Calculated properties

According to vdW-DF3-opt1, CaCdO2 (P4/mmm) has a mixing energy relative to CaO and CdO in the Fm-3m structure of -19.93 meV per atom.